Calculated properties

We ran HSE06 on substitutional Ba on the Hf site complexed with substitutional S on the O site in monoclinic HfO2 (S = 1/2 center of charge -1 and roughly C1 symmetry, on the O site coordinated by 3 Hf at 2.08 Å on average) (remark: this charge is never the stable one) and found that its net spin magnetization summed over all Ba sites is 0.03 electrons, its net spin magnetization summed over all Hf sites is 0.00 electrons, its net spin magnetization summed over all O sites is 0.41 electrons and its net spin magnetization summed over all S sites is 0.57 electrons.